DFT results

Q: What does PET-MAD-S 1.6 (machine-learned potential) give for RbCdYF6 [P312] (remark: without LO-TO splitting)?
A: The highest zone-center phonon frequency is 450 cm⁻¹.

Task: estimate the PBEsol result for ordered MgGeP1.5Sb0.5 [C2, monoclinic] (remark: without LO-TO splitting).
Answer: highest zone-center phonon frequency 370 cm⁻¹